We ran PBEsol on monoclinic intermetallic FeCd$_{13}$ (#12) and found that its density of states within about 0.4 eV of the Fermi level is 0.399 states/eV per atom, its spin polarisation near the Fermi level is -23.49 % and its largest spin moment on one atom is 2.128 μB.
We ran SCAN on hexagonal magnesium cobalt silicide (MgCo$_{6}$Si$_{6}$) (#191) and found that its density of states within about 0.4 eV of the Fermi level is 0.388 states/eV per atom.
When orthorhombic hafnium vanadium carbide (HfVC) (#62) is calculated with PBEsol, the density of states within about 0.4 eV of the Fermi level is 0.814 states/eV per atom.
When orthorhombic niobium ruthenium iridium oxide (NbRu$_{2}$IrO$_{8}$) (#44) is calculated with r²SCAN, the density of states within about 0.4 eV of the Fermi level is 0.463 states/eV per atom.
When Hf2WSiO8 (I-4m2) is calculated with r²SCAN (remark: doubtful), the density of states within about 0.4 eV of the Fermi level is 0.420 states/eV per atom.
We ran TPSS on monoclinic WMoSe$_{2}$Te$_{2}$ (#6) (-2% [100] uniaxial strain) and found that its density of states within about 0.4 eV of the Fermi level is 0.284 states/eV per atom.
We ran LDA on monoclinic Nb$_{4}$TaVC$_{2}$N$_{4}$ (#8) and found that its density of states within about 0.4 eV of the Fermi level is 0.484 states/eV per atom.
When orthorhombic zirconium niobium tungsten nitride (Zr$_{3}$Nb$_{2}$WN$_{6}$) (#65) is calculated with PBE, the density of states within about 0.4 eV of the Fermi level is 0.455 states/eV per atom.
We ran PBEsol on trigonal cadmium manganese telluride (CdMn$_{3}$Te$_{4}$) (#164) (ISPIN = 1) and found that its density of states within about 0.4 eV of the Fermi level is 1.025 states/eV per atom.
When Pt3LiPd (P2/m) is calculated with SCAN, the density of states within about 0.4 eV of the Fermi level is 0.742 states/eV per atom.
When monoclinic copper thiophosphate (#6) is calculated with PBEsol, the density of states within about 0.4 eV of the Fermi level is 0.405 states/eV per atom and the energy relative to the Pmn21 order is 111.6 meV/atom.
When monoclinic TaW$_{3}$Se$_{6}$Te$_{2}$ (#6) is calculated with PBE (remark: doubtful), the density of states within about 0.4 eV of the Fermi level is 0.275 states/eV per atom.
When Co3TlN (Pm-3m) (no spin) is calculated with vdW-DF, the density of states within about 0.4 eV of the Fermi level is 1.444 states/eV per atom and the energy relative to the ferromagnetic start is 81.48 meV per Co atom.
We ran r²SCAN on monoclinic Ba$_{4}$SbNbS$_{8}$ (#12) (remark: doubtful) and found that its density of states within about 0.4 eV of the Fermi level is 0.190 states/eV per atom.
We ran rSCAN on monoclinic zirconium titanium silicide (ZrTiSi$_{2}$) (#6) and found that its density of states within about 0.4 eV of the Fermi level is 0.332 states/eV per atom.
We ran PBEsol on trigonal NbSi$_{3}$C$_{2}$Ge$_{2}$ (#156) and found that its density of states within about 0.4 eV of the Fermi level is 0.383 states/eV per atom.
We ran PBEsol on orthorhombic intermetallic Ti$_{2}$TaCo$_{6}$Al$_{3}$ (#25) ((001) biaxial strain, ε = +0.5%) and found that its density of states within about 0.4 eV of the Fermi level is 0.746 states/eV per atom, its spin polarisation near the Fermi level is -0.44 %, its largest spin moment on one atom is 0.276 μB, its energy relative to the unstrained cell is 0.603 meV/atom and its mean in-plane stress, positive in tension is 1.279 GPa.
We ran PBEsol on Mo2Pt4NiSi5 (Pm) and found that its density of states within about 0.4 eV of the Fermi level is 0.464 states/eV per atom.
We ran PBE+D3(BJ) on NbSSe (P-6m2) (+1.5% biaxial strain in the (0001) plane) (remark: doubtful) and found that its density of states within about 0.4 eV of the Fermi level is 0.699 states/eV per atom.
When tetragonal TaZr$_{2}$GeO$_{8}$ (#115) is calculated with PBEsol (remark: doubtful), the density of states within about 0.4 eV of the Fermi level is 0.200 states/eV per atom.
When hexagonal Co$_{5}$Ni$_{2}$SiGe$_{3}$ (#187) (P = 3 GPa) is calculated with r²SCAN, the density of states within about 0.4 eV of the Fermi level is 0.646 states/eV per atom, the spin polarisation near the Fermi level is -29.47 % and the largest spin moment on one atom is 1.236 μB.
When tetragonal Ba4ScSbTa2O12 (P4/mmm, no. 123) ([110] axis strained uniaxially by +2%) is calculated with PBEsol, the density of states within about 0.4 eV of the Fermi level is 0.127 states/eV per atom, the energy relative to the unstrained cell is 4.494 meV/atom and the uniaxial stress, positive in tension is 4.903 GPa.
When orthorhombic magnesium thallium arsenide (Mg$_{10}$TlAs) (#38) is calculated with r2SCAN+rVV10, the density of states within about 0.4 eV of the Fermi level is 0.366 states/eV per atom.
When InB2As3 (P-6m2) is calculated with LDA, the density of states within about 0.4 eV of the Fermi level is 0.296 states/eV per atom.